Simulation summary

Task: estimate the r2SCAN+rVV10 result for a (105)-oriented La2Sn surface [I4/mmm, No. 139].
Answer: work function 2.73 eV

Q: What does DFT (r2SCAN) give for a (021)-oriented Y2Rh2Si surface [C2/c, No. 15]?
A: The work function is 3.54 eV.

Q: What does DFT (r2SCAN) give for the (01-18) surface of Ti3Mo2Ru2 [R-3m]?
A: The work function is 3.63 eV.

Q: What does DFT (r2SCAN) give for a (10-17)-oriented Rh2ZnTe surface [R-3m, No. 166]?
A: The work function is 4.64 eV.

Q: What does DFT (r2SCAN) give for the (210) surface of Rh2ZnGe [Fm-3m]?
A: The work function is 4.55 eV.

Q: What does DFT (r2SCAN) give for a (110)-oriented BiAuTe surface [P2_13, No. 198]?
A: The work function is 4.81 eV.

Q: What does DFT (r2SCAN) give for a (10-12)-oriented Sc3PtIn2 surface [P-3m1, No. 164]?
A: The work function is 4.11 eV.

Q: What does DFT (r2SCAN) give for the (310) surface of Hf4TaN5 [I4/m]?
A: The work function is 2.32 eV.

Q: What does DFT (r2SCAN) give for a (310)-oriented NbO-type rhenium mononitride surface?
A: The work function is 4.88 eV.

Task: estimate the r2SCAN+rVV10 result for a (10-12)-oriented PdBi surface [P6_3/mmc, No. 194].
Answer: work function 4.51 eV

Task: estimate the DFT (r2SCAN) result for the (105) surface of CaCu2Ga2 [I4/mmm].
Answer: work function 3.58 eV

Task: estimate the DFT (r2SCAN) result for the (110) surface of Nb3MoBS4 [I4/mcm].
Answer: work function 5.46 eV

Task: estimate the r2SCAN+rVV10 result for a (010)-oriented NiNb7S16 surface [P2/m, No. 10].
Answer: work function 6.00 eV

Q: What does DFT (r2SCAN) give for a (20-21)-oriented ScOs3Be2Al6 surface [P6/mmm, No. 191]?
A: The work function is 4.44 eV.

Task: estimate the DFT (r2SCAN) result for the (310) surface of CrGa4 [Im-3m] (no spin).
Answer: work function 3.91 eV

Q: What does DFT (PBEsol) give for a (001)-oriented LaZn3As3 surface [C2/m, No. 12]?
A: The work function is 5.14 eV.

Task: estimate the r2SCAN+rVV10 result for a (01-18)-oriented SnNbS2 surface [R-3m, No. 166].
Answer: work function 4.74 eV

Task: estimate the DFT (r2SCAN) result for a (01-11)-oriented NiCuAs2 surface [P-3m1, No. 164] (no spin).
Answer: work function 4.94 eV

Q: What does DFT (r2SCAN) give for a (001)-oriented BaCaNi3Ge2 surface [Pmma, No. 51] (no spin)?
A: The work function is 2.16 eV.

Q: What does DFT (r2SCAN) give for the (110) surface of CuAl [Pm-3m]?
A: The work function is 4.44 eV.

Task: estimate the DFT (r2SCAN) result for a (0001)-oriented K2Nb3S6 surface [P6_3/mcm, No. 193].
Answer: work function 1.25 eV

Q: What does DFT (r2SCAN) give for the (112) surface of HfIrGa5 [P4/mmm]?
A: The work function is 4.60 eV.

Experiment gives TaC (Fm-3m) a work function of 3.8 eV.
Q: What does DFT (LDA) give for a (100)-oriented B1 tantalum carbide surface?
A: The work function is 3.96 eV.

Task: estimate the r2SCAN+rVV10 result for the (11-1) surface of RhBi2 [P21/c].
Answer: work function 4.07 eV

Task: estimate the DFT (r2SCAN) result for a (210)-oriented LiMg2Pd surface [Fm-3m, No. 225].
Answer: work function 3.42 eV

Q: What does DFT (r2SCAN) give for a (0001)-oriented Ti6NbV7S26 surface [P-3, No. 147]?
A: The work function is 5.48 eV.

Q: What does DFT (r2SCAN) give for a (110)-oriented WRu2Ir surface [P4/mmm, No. 123]?
A: The work function is 4.33 eV.

Task: estimate the r2SCAN+rVV10 result for a (001)-oriented HfBi2 surface [I4/mmm, No. 139].
Answer: work function 4.21 eV

Q: What does DFT (r2SCAN) give for a (101)-oriented trinickel boride surface [Pnma, No. 62] (no spin)?
A: The work function is 4.72 eV.

Task: estimate the DFT (r2SCAN) result for the (101) surface of ScPdSi [Pnma].
Answer: work function 3.46 eV

Q: What does DFT (r2SCAN) give for a (101)-oriented iron monoaluminide surface [P4/mmm, No. 123]?
A: The work function is 4.67 eV.

Task: estimate the DFT (r2SCAN) result for a (10-2)-oriented Ti8O15 surface [C2/m, No. 12].
Answer: work function 4.28 eV